DFT results

[DFT-r2SCAN] Rh2CoAl [Fm-3m]: Rh atomic magnetic moment μ(Rh) = 0.52 μ_B, Co atomic magnetic moment μ(Co) = 2.20 μ_B, Al atomic magnetic moment μ(Al) = -0.03 μ_B
[DFT-r2SCAN] TaMnGaC [P-3m1]: Mn atomic magnetic moment μ(Mn) = 2.42 μ_B, Ga atomic magnetic moment μ(Ga) = -0.06 μ_B